First-principles data

Compound & Theory & Remark & κ_AF at 300 K [W/m-K] & Heat diffusivity at 300 K [mm²/s] \\
\hline
amorphous Hf64Lu36 oxynitride with 50% N & r2SCAN+rVV10 & a learned potential made the glass; this method failed its lab check; its conductivities tend to be low & 0.748 & 0.318 \\